Within DFT-PBEsol, the band of the antisymmetric Cu-O stretch of O bonded to three Cu and Hf (one mode per cell) at the reacting site after the step HfCl4 → HfCl3* + Cl* on clean Cu<sub>2</sub>O(111) (slab model with a cell area of 1.2 nm²) (remark: another termination may be more stable; the product may have lower forms) is found to have an average length of the bonds undergoing the stretching vibration of 1.857 Å. Within r2SCAN+rVV10, the reaction F* + H* → HF(g) (recombinative desorption) at two neighbouring top atoms (Ge-F and Ge-H) on otherwise H-passivated Si(111) surface (1.15 nm² simulation cell) (remark: a state with two lone dangling bonds may have a lower, spin-polarized form) is found to have a ΔE<sub>ZPE</sub> of the reaction, with the products at infinite separation of -0.01 eV.